Computed values

| crystal | symmetry | theory | result |
|---|---|---|---|
| Sr3In2O6 | I4/mmm | r2SCAN + SOC | spin-orbit-induced spin splitting in the valence band 0.00 meV; k-linear spin-splitting coefficient of the valence band 0.00 eV Å; conduction-electron spin splitting 0.00 meV; linear spin-splitting coefficient of the conduction band 0.00 eV Å |
| SrHf4(AsO4)6 | R-3 | r2SCAN + SOC | spin-orbit-induced spin splitting in the valence band 0.00 meV; k-linear spin-splitting coefficient of the valence band 0.00 eV Å; conduction-electron spin splitting 0.00 meV; linear spin-splitting coefficient of the conduction band 0.00 eV Å |
| C14H12N2O3 | No. 9 | r2SCAN + SOC | spin-orbit-induced spin splitting in the valence band 0.00 meV; conduction-electron spin splitting 0.00 meV |
| PbPF7 | No. 2 | r2SCAN + SOC | spin-orbit-induced spin splitting in the valence band 0.00 meV; k-linear spin-splitting coefficient of the valence band 0.00 eV Å; conduction-electron spin splitting 0.00 meV; linear spin-splitting coefficient of the conduction band 0.00 eV Å |
| C8H5ClN2O2 | No. 14 | r2SCAN + SOC | spin-orbit-induced spin splitting in the valence band 0.00 meV; k-linear spin-splitting coefficient of the valence band 0.00 eV Å; conduction-electron spin splitting 0.00 meV; linear spin-splitting coefficient of the conduction band 0.00 eV Å |
| C13H9ClN2O4 | P-1 | r2SCAN + SOC | spin-orbit-induced spin splitting in the valence band 0.00 meV; k-linear spin-splitting coefficient of the valence band 0.00 eV Å; conduction-electron spin splitting 0.00 meV; linear spin-splitting coefficient of the conduction band 0.00 eV Å |
| GeS (germanium(II) sulfide) | No. 156 | r2SCAN + SOC | spin-orbit-induced spin splitting in the valence band 11 meV; k-linear spin-splitting coefficient of the valence band 0.08 eV Å; conduction-electron spin splitting 53 meV |
| Cu5CsS3 | No. 51 | r2SCAN + SOC | spin-orbit-induced spin splitting in the valence band 0.00 meV; k-linear spin-splitting coefficient of the valence band 0.00 eV Å; conduction-electron spin splitting 0.00 meV; linear spin-splitting coefficient of the conduction band 0.00 eV Å |
| ScAuCaTe3 | No. 11 | r2SCAN + SOC | spin-orbit-induced spin splitting in the valence band 0.00 meV; k-linear spin-splitting coefficient of the valence band 0.00 eV Å; conduction-electron spin splitting 0.00 meV; linear spin-splitting coefficient of the conduction band 0.00 eV Å |
| K4ZnP2 | R-3m | r2SCAN + SOC | spin-orbit-induced spin splitting in the valence band 0.00 meV; k-linear spin-splitting coefficient of the valence band 0.00 eV Å; conduction-electron spin splitting 0.00 meV; linear spin-splitting coefficient of the conduction band 0.00 eV Å |
| Ge2P2S6 | No. 14 | r2SCAN + SOC | spin-orbit-induced spin splitting in the valence band 0.00 meV; k-linear spin-splitting coefficient of the valence band 0.00 eV Å; conduction-electron spin splitting 0.00 meV; linear spin-splitting coefficient of the conduction band 0.00 eV Å |
| Ge2Sb2Se5 | No. 164 | r2SCAN + SOC | spin-orbit-induced spin splitting in the valence band 0.00 meV; k-linear spin-splitting coefficient of the valence band 0.00 eV Å; conduction-electron spin splitting 0.00 meV; linear spin-splitting coefficient of the conduction band 0.00 eV Å |
| InPbKBr6 | No. 163 | r2SCAN + SOC | spin-orbit-induced spin splitting in the valence band 0.00 meV; k-linear spin-splitting coefficient of the valence band 0.00 eV Å; conduction-electron spin splitting 0.00 meV; linear spin-splitting coefficient of the conduction band 0.00 eV Å |
| Zn2SiF8 | C2/m | r2SCAN + SOC | spin-orbit-induced spin splitting in the valence band 0.00 meV; k-linear spin-splitting coefficient of the valence band 0.00 eV Å; conduction-electron spin splitting 0.00 meV; linear spin-splitting coefficient of the conduction band 0.00 eV Å |
| LaY3O6 | Ia-3 | r2SCAN + SOC | spin-orbit-induced spin splitting in the valence band 0.00 meV; k-linear spin-splitting coefficient of the valence band 0.00 eV Å; conduction-electron spin splitting 0.00 meV; linear spin-splitting coefficient of the conduction band 0.00 eV Å |
| M-type LuTaO4 | C2/c | r2SCAN + SOC | spin-orbit-induced spin splitting in the valence band 0.00 meV; k-linear spin-splitting coefficient of the valence band 0.00 eV Å; conduction-electron spin splitting 0.00 meV; linear spin-splitting coefficient of the conduction band 0.00 eV Å |
| K3MgCO7P | No. 59 | r2SCAN + SOC | spin-orbit-induced spin splitting in the valence band 0.00 meV; k-linear spin-splitting coefficient of the valence band 0.00 eV Å; conduction-electron spin splitting 0.00 meV; linear spin-splitting coefficient of the conduction band 0.00 eV Å |
| Rb2SOF4 | No. 63 | r2SCAN + SOC | spin-orbit-induced spin splitting in the valence band 0.00 meV; k-linear spin-splitting coefficient of the valence band 0.00 eV Å; conduction-electron spin splitting 0.00 meV; linear spin-splitting coefficient of the conduction band 0.00 eV Å |
| Li8Sb2Se | No. 71 | r2SCAN + SOC | spin-orbit-induced spin splitting in the valence band 0.00 meV; k-linear spin-splitting coefficient of the valence band 0.00 eV Å; conduction-electron spin splitting 0.00 meV; linear spin-splitting coefficient of the conduction band 0.00 eV Å |
| Na2RbBO3 | No. 59 | r2SCAN + SOC | spin-orbit-induced spin splitting in the valence band 0.00 meV; k-linear spin-splitting coefficient of the valence band 0.00 eV Å; conduction-electron spin splitting 0.00 meV; linear spin-splitting coefficient of the conduction band 0.00 eV Å |
| YAgSnS3 | Pnma | r2SCAN + SOC | spin-orbit-induced spin splitting in the valence band 0.00 meV; k-linear spin-splitting coefficient of the valence band 0.00 eV Å; conduction-electron spin splitting 0.00 meV; linear spin-splitting coefficient of the conduction band 0.00 eV Å |
| TiAcCsS4 | No. 11 | r2SCAN + SOC | spin-orbit-induced spin splitting in the valence band 0.00 meV; k-linear spin-splitting coefficient of the valence band 0.00 eV Å; conduction-electron spin splitting 0.00 meV; linear spin-splitting coefficient of the conduction band 0.00 eV Å |
| K2SrCdBiSb | Pmc21 | r2SCAN + SOC | spin-orbit-induced spin splitting in the valence band 63 meV; k-linear spin-splitting coefficient of the valence band 2.9 eV Å; conduction-electron spin splitting 56 meV; linear spin-splitting coefficient of the conduction band 3.1 eV Å |
| K4GeBr6 | No. 128 | r2SCAN + SOC | spin-orbit-induced spin splitting in the valence band 0.00 meV; k-linear spin-splitting coefficient of the valence band 0.00 eV Å; conduction-electron spin splitting 0.00 meV; linear spin-splitting coefficient of the conduction band 0.00 eV Å |
| LuBr2Cl | C2 | r2SCAN + SOC | spin-orbit-induced spin splitting in the valence band 0.00 meV; k-linear spin-splitting coefficient of the valence band 0.06 eV Å; conduction-electron spin splitting 0.00 meV |
| InAlF6 | C2/m | r2SCAN + SOC | spin-orbit-induced spin splitting in the valence band 0.00 meV; k-linear spin-splitting coefficient of the valence band 0.00 eV Å; conduction-electron spin splitting 0.00 meV; linear spin-splitting coefficient of the conduction band 0.00 eV Å |
| PtRb2As2 | No. 63 | r2SCAN + SOC | spin-orbit-induced spin splitting in the valence band 0.00 meV; k-linear spin-splitting coefficient of the valence band 0.00 eV Å; conduction-electron spin splitting 0.00 meV; linear spin-splitting coefficient of the conduction band 0.00 eV Å |
| IrAgRb2Cl6 | No. 225 | r2SCAN + SOC | spin-orbit-induced spin splitting in the valence band 0.00 meV; k-linear spin-splitting coefficient of the valence band 0.00 eV Å; conduction-electron spin splitting 0.00 meV; linear spin-splitting coefficient of the conduction band 0.00 eV Å |
| PaK5O5 | No. 12 | r2SCAN + SOC | spin-orbit-induced spin splitting in the valence band 0.00 meV; k-linear spin-splitting coefficient of the valence band 0.00 eV Å; conduction-electron spin splitting 0.00 meV; linear spin-splitting coefficient of the conduction band 0.00 eV Å |
| TlSbTe2 (thallium antimony ditelluride) | No. 166 | r2SCAN + SOC | spin-orbit-induced spin splitting in the valence band 0.00 meV; k-linear spin-splitting coefficient of the valence band 0.00 eV Å; conduction-electron spin splitting 0.00 meV; linear spin-splitting coefficient of the conduction band 0.00 eV Å |
| Sn4TeS3 | No. 31 | r2SCAN + SOC | spin-orbit-induced spin splitting in the valence band 150 meV; conduction-electron spin splitting 11 meV |
| C12H10AgN5O3 | P-1 | r2SCAN + SOC | spin-orbit-induced spin splitting in the valence band 0.00 meV; k-linear spin-splitting coefficient of the valence band 0.00 eV Å; conduction-electron spin splitting 0.00 meV; linear spin-splitting coefficient of the conduction band 0.00 eV Å |